According to HSE06 ΔSCF on r2SCAN+rVV10 geometries, a surface Ti atom (bonded to 5 O, and to O of the adsorbate; 0.7 Å below the adsorbate-free surface's top heavy atom) beside intact adsorbed acetone on bare anatase TiO2(101) (coverage 0.86 per nm²) (remark: its calibration, in a metal, may not carry over; less sure for a transition metal in a compound) has a BE(Ti 2p3/2) relative to E_vac of the surface prior to adsorption (single-line experimental calibration) of 463.75 eV.